{"formula": "ferroelectric orthorhombic HfO2", "case": "Y at the Hf position adjacent to F at the O position, charge +1, spin 1/2, on the O site with 3 Hf at a mean 2.10 Å, about C1 symmetry, nucleus: Hf with 7 O at 2.03 to 2.28 Å, 4.54 Å from the atom with the most spin", "xc": "HSE", "remark": "the electron may be partly the host's own; the isotropic part lacks core polarization", "principal component of A(¹⁷⁷Hf) with the smallest absolute value [MHz]": 0.69, "hafnium-177 hyperfine interaction tensor eigenvalue with the middle absolute value [MHz]": 0.86, "¹⁷⁷Hf HFC principal value Aii (greatest in magnitude) [MHz]": 6.89}